Simulation summary

## amorphous gallium zinc oxide with an atomic Ga:Zn ratio of 2:1, O atom (bonded to 2 Ga and 1 Zn; 3.30 Å from the defect) at interstitial H (charge +1; as a hydroxyl; nearest metals Ga at 2.3 Å, Zn at 2.4 Å, Ga at 2.5 Å, Ga at 2.5 Å and Zn at 2.6 Å)
HSE06 on r²SCAN geometries results
remark: such values missed their lab check; a learned potential made the glass
NQCC C_Q for ¹⁷O: 5.70 MHz

## amorphous In-Ga-Zn-O (In:Ga:Zn = 1:3:6), O atom (bonded to 1 Ga and 2 Zn; to 1 Ga and 3 Zn without the defect; 3.93 Å from the defect) at an O vacancy with one H 2.3 Å away (charge -1; as H on metal; the missing O was bonded to 1 Ga and 3 Zn; the metals nearest to the vacant site are Ga at 1.5 Å, Zn at 1.7 Å, Zn at 1.7 Å, Zn at 2.6 Å and In at 3.4 Å)
HSE06 on r²SCAN geometries results
remark: such values missed their lab check; a learned potential made the glass; metals trap two of the electrons, and in HSE06 such forms are almost never as stable as charge +1
NQCC C_Q for ¹⁷O: 4.30 MHz

## amorphous In-Ga oxide (In:Ga = 1:2), O atom (bonded to 1 In and 2 Ga; 3.92 Å from the defect) at an O vacancy holding one H (charge -1; as H on metal; the missing O was bonded to 2 In and 1 Ga; nearest metals In at 1.9 Å, In at 1.9 Å, Ga at 1.9 Å, In at 3.3 Å and Ga at 3.5 Å)
DFT-r2SCAN results
remark: such values missed their lab check; a learned potential made the glass; metals trap two of the electrons, and in HSE06 such forms are almost never as stable as charge +1
NQCC C_Q for ¹⁷O: 4.92 MHz
EFG asymmetry parameter η: 0.59

## amorphous indium zinc oxide with an atomic In:Zn ratio of 2:1, O atom (neighbours Zn at 2.03 Å (which has 4 O), In at 2.14 Å (5 O), In at 2.25 Å (6 O), In at 2.29 Å (6 O); 2.67 Å from the defect) at an O vacancy (charge 0; the missing O was bonded to 3 In and 1 Zn; nearest metals In at 1.7 Å, In at 2.2 Å, Zn at 2.3 Å, In at 2.7 Å and Zn at 3.4 Å)
LAK on r²SCAN geometries results
remark: such values missed their lab check; a learned potential made the glass; it may ionize in a larger cell
NQCC C_Q for ¹⁷O: 2.23 MHz
EFG asymmetry parameter η: 0.49

## amorphous In-Ga-Zn oxide (In:Ga:Zn = 5:1:6), O atom (bonded to 1 In and 3 Zn; 3.14 Å from the defect) at interstitial H (charge -1; as H on metal; nearest metals Zn at 1.6 Å, Zn at 1.9 Å, In at 2.0 Å, Zn at 2.2 Å and In at 3.4 Å)
HSE06 on r²SCAN geometries results
remark: such values missed their lab check; a learned potential made the glass; usually not the lowest form at this charge; the sign means little, as η is near 1
NQCC C_Q for ¹⁷O: -1.97 MHz

## amorphous gallium zinc oxide with an atomic Ga:Zn ratio of 5:1, O atom (bonded to 4 Ga; 2.74 Å from the defect) at an O vacancy with one H 3.9 Å away (charge +1; as H on metal; the missing O was bonded to 3 Ga; the metals nearest to the vacant site are Ga at 1.8 Å, Ga at 2.1 Å, Ga at 2.4 Å, Ga at 2.9 Å and Ga at 3.2 Å)
DFT-r2SCAN results
remark: such values missed their lab check; a learned potential made the glass
NQCC C_Q for ¹⁷O: -2.50 MHz
EFG asymmetry parameter η: 0.59

## amorphous In-Ga-Zn-O (In:Ga:Zn = 3:1:1), O atom (bonded to 3 In at 2.06 to 2.17 Å), quenched, defect-free, sample ID 7
r²SCAN with semicore states results
remark: such values missed their lab check; a learned potential made the glass
NQCC C_Q for ¹⁷O: 3.03 MHz

## glassy In₂O₃, O atom (bonded to 4 In; 3.06 Å from the defect) at an O vacancy holding two H (charge +2; as one H on metal and a hydroxyl; the missing O was bonded to 4 In; nearest metals In at 2.0 Å, In at 2.3 Å, In at 2.4 Å, In at 2.9 Å and In at 4.0 Å)
DFT-r2SCAN results
remark: such values missed their lab check; a learned potential made the glass; the sign means little, as η is near 1
NQCC C_Q for ¹⁷O: -3.08 MHz
EFG asymmetry parameter η: 0.99

## amorphous In-Ga-Zn oxide (In:Ga:Zn = 2:1:3), O atom (bonded to 1 Ga and 3 Zn; 3.48 Å from the defect) at an O vacancy (charge 0; the missing O was bonded to 2 In and 1 Zn; nearest metals Zn at 1.3 Å, In at 2.1 Å, In at 2.2 Å, Ga at 2.9 Å and Ga at 3.0 Å)
LAK on r²SCAN geometries results
remark: such values missed their lab check; a learned potential made the glass
NQCC C_Q for ¹⁷O: -2.73 MHz

## glassy Ga₂O₃, O atom (bonded to 3 Ga; 2.64 Å from the defect) at interstitial H (charge -1; as H on metal; nearest metals Ga at 1.6 Å, Ga at 2.0 Å, Ga at 3.1 Å, Ga at 3.6 Å and Ga at 3.6 Å)
LAK on r²SCAN geometries results
remark: such values missed their lab check; a learned potential made the glass; usually not the lowest form at this charge
NQCC C_Q for ¹⁷O: 5.82 MHz

## amorphous In-Ga-Zn-O (In:Ga:Zn = 1:3:2), O atom (bonded to 2 Ga and 1 Zn; 3.83 Å from the defect) at an O vacancy (charge 0; the missing O was bonded to 2 Ga and 1 Zn; nearest metals Ga at 1.5 Å, Ga at 1.6 Å, Zn at 1.9 Å, Ga at 3.5 Å and Zn at 3.5 Å)
HSE06 on r²SCAN geometries results
remark: such values missed their lab check; a learned potential made the glass
NQCC C_Q for ¹⁷O: -3.59 MHz

## amorphous In-Ga-Zn-O (In:Ga:Zn = 2:1:2), O atom (bonded to 1 In, 1 Ga and 1 Zn; 3.01 Å from the defect) at interstitial H (charge +1; as a hydroxyl; nearest metals In at 2.6 Å, In at 2.7 Å, Ga at 2.7 Å, In at 2.8 Å and In at 3.0 Å)
HSE06 on r²SCAN geometries results
remark: such values missed their lab check; a learned potential made the glass; the sign means little, as η is near 1
NQCC C_Q for ¹⁷O: -3.17 MHz

## amorphous gallium zinc oxide with an atomic Ga:Zn ratio of 1:2, O atom (bonded to 2 Ga and 1 Zn; 2.78 Å from the defect) at interstitial H (charge -1; as H on metal; nearest metals Ga at 1.6 Å, Zn at 1.7 Å, Zn at 2.8 Å, Ga at 3.1 Å and Zn at 3.4 Å)
HSE06 on r²SCAN geometries results
remark: such values missed their lab check; a learned potential made the glass; usually not the lowest form at this charge; includes a lasting rearrangement of the glass
NQCC C_Q for ¹⁷O: 5.33 MHz

## amorphous gallium zinc oxide with an atomic Ga:Zn ratio of 1:1, O atom (bonded to 1 Ga and 3 Zn; 2.96 Å from the defect) at an O vacancy with one H 4.0 Å away (charge -1; as H on metal; the missing O was bonded to 2 Ga and 2 Zn; the metals nearest to the vacant site are Ga at 1.3 Å, Zn at 1.8 Å, Zn at 2.1 Å, Zn at 3.2 Å and Zn at 3.4 Å)
HSE06 on r²SCAN geometries results
remark: such values missed their lab check; a learned potential made the glass; metals trap two of the electrons
NQCC C_Q for ¹⁷O: 2.81 MHz

## amorphous In-Ga-Zn-O (In:Ga:Zn = 1:2:1), O atom (bonded to 2 Ga and 2 Zn; 2.56 Å from the defect) at interstitial H (charge -1; as a hydroxyl; nearest metals Ga at 2.2 Å, Zn at 2.4 Å, Zn at 2.5 Å, Ga at 2.5 Å and Zn at 2.6 Å)
HSE06 on r²SCAN geometries results
remark: such values missed their lab check; a learned potential made the glass; metals trap two of the electrons, and in HSE06 such forms are almost never as stable as charge +1; includes a lasting rearrangement of the glass
NQCC C_Q for ¹⁷O: 1.99 MHz

## amorphous In-Ga-Zn oxide (In:Ga:Zn = 2:3:1), O atom (bonded to 2 Ga and 1 Zn; 3.96 Å from the defect) at an O vacancy holding one H (charge +1; as H on metal; the missing O was bonded to 1 In and 2 Ga; nearest metals Ga at 1.6 Å, In at 2.5 Å, Ga at 2.8 Å, Ga at 2.8 Å and In at 3.2 Å)
HSE06 on r²SCAN geometries results
remark: such values missed their lab check; a learned potential made the glass; includes a lasting rearrangement of the glass
NQCC C_Q for ¹⁷O: 6.24 MHz